| crystal | symmetry | theory | formation energy [eV per atom] |
|---|---|---|---|
| NiRuSn2Ta2 | I-42d | r2SCAN | -0.28 |